First-principles data

Crystal & Symmetry & Case & Theory & Remark & Formation energy [eV] \\
\hline
W2SeTe3 & P-6m2 & Se_W^{0} (site 3 of 3), supercell size: 48 atoms, reference: pure elements & LDA & doubtful: it includes the strain energy of another functional's geometry & 1.97 \\